DFT results

Formula	Space group	Method	Result
Y3Pd7Ag2	R-3m	r2SCAN meta-GGA	average atomic basin volume of yttrium from Bader analysis 16.1 Å³; average atomic basin volume of palladium from Bader analysis 19.7 Å³; average atomic basin volume of silver from Bader analysis 18.7 Å³
orthorhombic YbMgH4	Cmc21	r2SCAN shifted to the HSE06 gap	n (E ∥ a, λ = 589 nm) 3.77; n_b(589 nm) 3.42; refractive index n in the crystallographic c direction at λ = 589 nm 3.53
ZnSnVF6	P-31c	r2SCAN+U	compression modulus 74 GPa
Ca4ScGa5	P4/mmm	r2SCAN meta-GGA	V/N 23.0 Å3/atom